Calculated properties

NiAgSn8 [#21] by MACE-MPA-0 (machine-learned potential) => heat of formation 0.0 eV/atom
Hf2SiN [#71] by r2SCAN meta-GGA (remark: without LO-TO splitting) => highest optical phonon frequency at Γ 674 1/cm
Cd2RuZn3 [#166] by optPBE-vdW => electronic DOS in a window of about ±0.4 eV centered on the Fermi energy 0.415 states/eV per atom
La3ZnIn2 [P4/mmm], +1.5% biaxial strain in the (001) plane by DFT (PBEsol) (remark: without LO-TO splitting) => highest optical phonon frequency at Γ 116 1/cm
ordered Sc0.25Ga0.25Al0.5N [#65], +2.4% uniaxial strain along [100], other dimensions held by PBE0 => calculated lowest direct bandgap 4.143 eV
SiTe [Cmc21], -2% biaxial strain in the (010) plane by r²SCAN+D3(BJ) => wavenumber of the lowest-lying optical phonon at the Brillouin zone centre (negative if imaginary) 56.79 1/cm
Ca4N2HI [R-3m] by HSE06 hybrid DFT => B0 54 GPa
Rb5NaSOTe [#99] by r²SCAN+D3(BJ)-ATM => relative permittivity εr (electronic contribution, averaged over directions) 2.970, mean long-wavelength refractive index 1.723